First-principles data

Compound & Space group & Case & Theory & Lattice constant a [Å] & Lattice parameter c [Å] & Calculated density [g/cm^3] & Nearest-neighbor distance averaged over all atoms [Å] & Mean first-shell distance at the Na site [Å] & lab value \\
\hline
Na2Se & No. 194 & at 0.5 GPa & GGA-PBE & 4.858 & 6.736 & 3.014 & 2.960 & 3.200 & Na2Se (Fm-3m) at ambient pressure: density = 2.62 g/cm³ (298 K) \\